Formula  Symmetry  Functional  Shortest Cu–O bond length [angstrom]
monoclinic C28H18Br4CuF2N2O2  C2  r2SCAN+rVV10  1.90